{"formula": "Se", "sg": "P21", "xc": "rev-vdW-DF2", "remark": "doubtful", "lattice parameter a [Å]": 4.119, "unit-cell edge length c [Å]": 4.126}
{"formula": "Sc3In3Sb2Te4", "sg": "P-1", "xc": "DFT-PBEsol", "computed bandgap [eV]": 0.00}
{"formula": "Zr4Ru8SnGe3", "sg": "Pm-3m", "case": "lattice fixed to that of Ti4Ru8SnGe3", "xc": "DFT-r2SCAN", "computed minimum direct band gap [eV]": 0.154}
{"formula": "Co2Cu5Ni5", "sg": "C2/m", "case": "lattice fixed to that of Co2Pt5Ni5", "xc": "DFT-HSE06", "total magnetic moment per atom [μB per atom]": 0.77}